First-principles data

- chalcopyrite copper aluminum telluride, -3% biaxial strain parallel to (001): GGA-PBEsol mean atomic volume 26 Å³/atom
- Al5P3As2 (C2): GFN1-xTB (tight binding) mean atomic volume 21 Å³/atom
- C2H4FNS (P-1, triclinic), at p = 2 GPa: TM theoretical minimum direct band gap 3.031 eV
- Cu3Ni3Sn2 (Pm, monoclinic), +1.2% biaxial strain parallel to (010): PET-MAD-S 1.6 (machine-learned potential) mean atomic volume 13 Å³/atom
- Al4S2SiSn (I-4, tetragonal): r²SCAN ΔHf -0.4 eV/atom
- orthorhombic LaTiO3 (Pnma), +1.6% uniaxial strain along [001], other dimensions held: r²SCAN mean density of states in a window of roughly ±0.4 eV centred on EF 0.499 states/eV per atom, E(ε) − E(0) 2.493 meV/atom, σ (uniaxial, tension positive) 4.439 GPa
- IrLa4S2Se (P2/m, monoclinic), ε_[001] = -1.2%, uniaxial: GGA-PBEsol theoretical energy gap 0.0 eV
- C14H14Cl2ZnN2O (P-1, triclinic): r2SCAN+D3(BJ) (remark: doubtful) directionally averaged hole effective mass (harmonic mean) 2.037 m0